Within rev-vdW-DF2, Al(N(CH3)2)(iPr-amd) adsorbed on Al-terminated Ni2Al3(10-11) (iPr-amd: N,N'-diisopropylacetamidinate) (remark: this method missed its lab check) is found to have a formation energy relative to Al(s), CH4(g), NH3(g) and H2(g) of 5.18 eV.

A pair made of C on the Si site and C on the Si site in β-silicon nitride (P6_3/m, No. 176) (total magnetic moment 1 μB for q = +1 and 0 μB for q = 0, metastable configuration at q = +1) was studied in DD-r2SCAN (remark: the pair isn't bound at some charges), where its (+1/0) defect level above the top of the valence band equals 1.33 eV and its (+1/0) defect level below the bottom of the conduction band equals 5.63 eV.

Within HSE06 hybrid DFT, Ga on Si's site next to Ge on Si's site in alpha-quartz SiO2 (P3221) (charge +1, spin 1, about C1 symmetry, nucleus: O with 1 Si at 1.61 Å and 1 Ga at 1.74 Å, 2.82 Å from the atom with the most spin) is found to have a Fermi contact hyperfine coupling a_iso of ¹⁷O of -3.62 MHz, an electron–nuclear dipolar coupling constant T for ¹⁷O (A∥ = A_iso + 2T) of 3.62 MHz, an eQV_zz/h at the ¹⁷O nucleus of -5.63 MHz, an EFG asymmetry parameter η of 0.38, a spin-up minus spin-down electron count in the atom's Voronoi cell of 0.077 electrons and a spin-up minus spin-down s occupation in the atom's PAW sphere of 0.002 electrons.

A Ga atom (neighbours O at 1.88, 1.92, 1.92 and 1.96 Å; H at 1.69 Å; nearest metal Zn at 2.80 Å; 1.69 Å from the defect) at interstitial H (charge -1; as H on metal; nearest metals Ga at 1.7 Å, Ga at 1.8 Å, Zn at 2.7 Å, Zn at 3.0 Å and Ga at 3.1 Å) in amorphous Ga-Zn oxide (Ga:Zn = 2:1) was studied in r2SCAN ΔSCF (remark: not checked against measurements; a learned potential made the glass; usually not the lowest form at this charge; without the cell's charged background, about 0.2 eV higher per unit of positive charge), where its Ga 2p core-level binding energy shift relative to the Ga average in the defect-free film equals -0.53 eV.

Within PBEsol at r2SCAN's lattice, S on the O site in monoclinic gallia (charge +2, at a 3-fold site of O, C1 symmetry, atom: the defect's S, with 1 O and 3 Ga as neighbours) is found to have a highest local vibrational mode (LVM) frequency with only this atom allowed to move of 444 cm-1.

phosphorus adatom on the (111) surface of platinum was studied in rev-vdW-DF2, where its minimum bond length from adsorbed-species phosphorus to surface platinum equals 2.26 Å.

The reaction CH3* → CH2* + H* (decomposition of an adsorbed fragment; the group's H moves to a surface Ge atom that is three or more bonds from its site) at the two atoms of one dimer (Ge-CH3 and Ge-H) on otherwise clean germanium (001)-(2×1) surface (2.56 nm² supercell) was studied in r2SCAN+rVV10 (remark: not checked against measurements), where its ΔEr to the product at the lowest-energy site found equals 0.74 eV.

A kink in a step parallel to the [1-11] direction on the (110) facet of tantalum metal (Ta) (Im-3m, No. 229) (non-reconstructed (11 7 -2) vicinal model, 7.6 Å between kinks, 9.0 Å terraces, Ta site with CN = 9 for r_cut = 3.41 Å) was studied in DFT (PBEsol), where its outward relaxation perpendicular to the vicinal surface relative to the bulk-terminated position equals -0.21 Å, its average bond length change relative to bulk equals -2.5 % and its centre of gravity of the occupied d states referenced to the Fermi energy equals -1.60 eV.

Within transition-state theory with Eckart tunneling on ωB97M-V//ωB97X-D3(BJ), the reaction of Sn(CH3)(OH)3 with H2O to form Sn(OH)4 and CH4 in the gas phase (remark: this method missed its lab check on rates) is found to have a log10(k∞/cm³ molecule⁻¹ s⁻¹) at 100 °C of -32.0, a log10(k∞/cm³ molecule⁻¹ s⁻¹) at 200 °C of -28.4, a log10(k∞/cm³ molecule⁻¹ s⁻¹) at 300 °C of -25.9 and a log10(k∞/cm³ molecule⁻¹ s⁻¹) at 400 °C of -24.1.

Within r2SCAN meta-GGA, W dopant on the C lattice site at the Shockley partial with 90° between its line and Burgers vector in carbon (C) (Fd-3m, No. 227) (Burgers vector 1/6⟨112⟩, line along ⟨110⟩, glide plane (111), core structure: glide set, with the double-period reconstruction, one defect per 10.1 Å of line) is found to have a shortest interatomic distance to W at the core in charge state 0 of 1.77 Å, a q_Löwdin(W) at the dislocation core, defect charge q = 0 of 0.92 e, a distance from the dislocation core center to the most stable site, q = 0 of 0.1 Å and an excess Voronoi volume of its most stable site in the clean dislocation core, for charge state 0 of 3.7 %.

Within r2SCAN meta-GGA, an O atom (bonded to 1 In and 3 Zn; 3.12 Å from the defect) at interstitial H (charge -1; as a hydroxyl; nearest metals Zn at 2.2 Å, Zn at 2.4 Å, In at 2.5 Å, Zn at 2.7 Å and In at 2.7 Å) in amorphous In-Ga-Zn oxide (In:Ga:Zn = 5:1:6) (remark: such values missed their lab check; a learned potential made the glass; it may ionize in a larger cell; metals trap two of the electrons, and in HSE06 such forms are almost never as stable as charge +1) is found to have a ¹⁷O QCC (C_Q) of 1.04 MHz and an EFG asymmetry parameter η of 0.26.

Within LAK on r2SCAN geometries, Ta-doped Zn2SnO4 (P4122) with 6.25% of the Sn sites substituted (7.7×10²⁰ cm⁻³) (neutral dopants on a regular lattice, r2SCAN cell of the dopant-free crystal, SOC off) (remark: the same calculation in HSE06 missed its lab check) is found to have a calculated change in Eg with doping (host-like valence edge to host-like conduction edge) of 0.067 eV.